r2SCAN+rVV10 run on OH-terminated α-cristobalite SiO2(101) with 4.9 single Si-OH groups per nm², band of the O-H stretch of weakly hydrogen-bonded OH bonded to Si (the 3rd highest in wavenumber of 3 such; one mode per cell) at the reacting site after the step Hf-O-H* + ZrCl4 → Hf-O-ZrCl3* + HCl (earlier: HfCl4 binds at O-H and loses Cl as HCl, then H2O replaces the grafted group's Cl with OH, releasing HCl (three times)), computational cell 1.6 nm² in area (remark: the product may have lower forms) finished: mean length of the bonds involved in the stretch = 0.971 Å, bond-projected interatomic force constant in Cartesian coordinates = 45.1 eV/Å², H···Cl hydrogen bond distance = 2.37 Å
hybrid DFT (HSE06) run on hafnium(IV) oxide [Pca21], C–F complex (CO–FO), charge 0, spin 1/2, on the O site with 3 Hf at a mean 2.10 Å and the O site with 4 Hf at a mean 2.18 Å, about C1 symmetry, nucleus: O with 4 Hf at 2.12 to 2.25 Å, 2.56 Å from the atom with the most spin (remark: this charge is never the stable one; the electron may be partly the host's own) finished: local p-channel spin population (PAW-sphere projection) = 0.044 electrons